## the reaction CH2C(O)CHCCHC* → CCHCCHCO* + CH2* on Ir(111)
RPBE//rev-vdW-DF2 results
activation barrier relative to the adsorbed reactant: 1.06 eV

## gas-phase dissociative ionization e⁻ + GaH(OiPr) → GaH + OiPr⁺ (rearranged) + 2 e⁻
CCSD(T)//ωB97X-D3(BJ) results
remark: not checked against measurements
thermochemical threshold Eth(0 K): 8.10 eV

## reaction Co(iPr-amd)2* → Co(CH3CH(CH2)NC(CH3)NCH(CH3)CH3)(iPr-amd)* + H* on Al/Co-terminated CoAl(110), iPr-amd: N,N'-diisopropylacetamidinate
harmonic transition-state theory on rev-vdW-DF2 results
remark: this method missed its lab check on barriers; the program warned about an electronic state
log10 of the forward rate constant in s⁻¹ at 200 °C: 5.8
log10 of the forward rate constant in s⁻¹ at 300 °C: 6.5
log10 of the forward rate constant in s⁻¹ at 400 °C: 7.0

## N on O's site in amorphous InGaZnO4
r2SCAN meta-GGA results
remark: a learned potential made the glass; not checked against measurements, and a related check on crystals missed; a single hole may be bound too weakly
standard deviation over sites of the effective correlation energy U: 0.48 eV

## α-cristobalite SiO₂(101) with 4.9 single Si-OH groups per nm², reaction O-SiH(NMe2)2* + O3 → O-Si(NMe2)2(OOOH)* (oxidant's insertion; following O-H* + SiH(NMe2)3 → O-SiH(NMe2)2* + HNMe2; the grafted Si is bonded to one O of the surface), 1.63 nm² cell
transition-state theory on rev-vdW-DF2//r2SCAN+rVV10 results
remark: not checked against measurements; one determinant describes ozone poorly
decadic logarithm of the rate per available site in 1/s, from the gas phase over the barrier, at 1 Torr and 100 °C: 4.6
decadic logarithm of the rate per available site in 1/s, from the gas phase over the barrier, at 1 Torr and 200 °C: 4.2
decadic logarithm of the rate per available site in 1/s, from the gas phase over the barrier, at 1 Torr and 300 °C: 3.9
decadic logarithm of the rate per available site in 1/s, from the gas phase over the barrier, at 1 Torr and 400 °C: 3.8
log10 k (s⁻¹) for barrier crossing from the adsorbed state, 100 °C: 8.5
log10 k (s⁻¹) for barrier crossing from the adsorbed state, 200 °C: 9.7

## orthorhombic NiB in Cmcm, #63, averaged over orientations, single crystal with fully diffuse surfaces
PBEsol + a Boltzmann size-effect model results
remark: not checked against measurements; its bulk resistivity comes from a calculation that missed its lab check
resistivity of a 5 nm wide square wire at 295 K: 32.9 μΩ-cm
resistivity of a 10 nm wide square wire at 295 K: 21.3 μΩ-cm
resistivity of a 20 nm wide square wire at 295 K: 15.5 μΩ-cm
resistivity of a 50 nm wide square wire at 295 K: 12.1 μΩ-cm

## the (110) twin boundary in monoclinic ZrO2
r2SCAN meta-GGA results
remark: from thin grains and few k-points, so it can be tenths of an eV off; the two grains' band edges are offset, which narrows the gap; a lower structure may exist
highest occupied level relative to the bulk VBM: 0.02 eV
lowest unoccupied state energy referenced to the bulk conduction-band minimum: 0.20 eV

## the reaction (Cp)* → CHCHCHCHCH* on Si-terminated NbSi2(10-12)
harmonic transition-state theory on optB88-vdW//rev-vdW-DF2 results
remark: the same calculation in rev-vdW-DF2 missed its lab check on barriers
log10 of the forward rate constant in s⁻¹ at 200 °C: -0.9
log10 of the forward rate constant in s⁻¹ at 300 °C: 1.5
log10 of the forward rate constant in s⁻¹ at 400 °C: 3.1
lg(k_rev/s⁻¹) at 300 °C: -0.5

## gas-phase dissociative ionization e⁻ + LaH(NHMe)2 → LaH(NHMe) + NHMe⁺ (rearranged) + 2 e⁻
r2SCAN-D4//ωB97X-D3(BJ) results
remark: not checked against measurements
thermochemical threshold Eth(0 K): 9.74 eV

## gas-phase reaction SiCl4 → SiCl3 + Cl
r2SCAN+rVV10//PBE0-D3(BJ) results
reaction enthalpy at 298 K: 443.8 kJ mol⁻¹

## ferroelectric LiNbO₃, chlorine at the oxygen position
HSE06 hybrid DFT results
remark: this method missed its lab check on levels
300 K emission peak width (FWHM) for capture of a VBM hole by the 0 charge state: 0.71 eV

## initially clean AlN(101̄0) with 4.3 adsorbed HCl molecules per nm², reaction HCl(g) → HCl(surface, split or whole), 0.93 nm² cell
RPBE//r2SCAN+rVV10 results
remark: not checked against measurements
average reaction energy from zero to this coverage: -2.90 eV
incremental reaction energy, averaged from 3.2 per nm² up to this coverage: -2.91 eV

## In₂O₃ (cubic, Ia-3) with 6.25% Hf occupancy of the In sublattice (1.9×10²¹ cm⁻³), periodic array of neutral dopants, site beside 6 O, at the undoped r2SCAN lattice, site symmetry 2, no spin-orbit coupling
r2SCAN meta-GGA results
remark: not checked against measurements; another form is close in energy, and other methods may prefer it
energy shift of the top of the valence band on doping, with the cores of the host atoms lined up: -0.098 eV
remaining spectral weight at the top of the valence band: 90 %
atom-projected weight of Hf at the valence band edge EV: 0.2 %
change in CBM energy due to doping, with the host atom cores as reference: 0.076 eV
spectral weight retained by the conduction band edge: 98 %
projection of the CBM state onto Hf: 1.5 %

## face-centered cubic Pt, substitutional cobalt impurity
DFT (PBEsol) results
remark: this method missed its lab check
defect relaxation volume: -3.5 Å³
slope of the defect formation energy versus biaxial strain in the (111) plane (tensile positive): 49 meV/%
∂E_form/∂ε for [100] uniaxial loading with free lateral relaxation, tensile strain positive: 11 meV/%

## Sn–O hydrolysis (cluster: Sn(OH)₃-OSn(OH)₃, model for: SnO₂, reagent and solvent: water), 2 further explicit waters, in pure water, hydrolysis
ωB97M-V/SMD//B3LYP-D4 results
remark: this method missed its lab check; includes the metal's uptake of water; the metal may hold too few waters; forms with a further bridge, which can be much lower, were left out
Gibbs free energy of association of the separated reactants into the reactant complex at 25 °C: -73.4 kJ mol⁻¹
ΔGPC relative to isolated reactants (T = 25 °C): -30.9 kJ mol⁻¹

## an O vacancy in a stack of monoclinic HfO2(010) between W(110) electrodes, 4.4 Å from the electrode's outer plane at interface 2, in the monoclinic HfO2, at a site bonded to 3 Hf, 9.4×10¹³ per cm²
HSE06 hybrid DFT results
remark: one site in one model; only metastable here; another form of the defect shifts it differently; only its sign was checked against measurements
shift in electron barrier height (positive if the EWF increases): -0.48 eV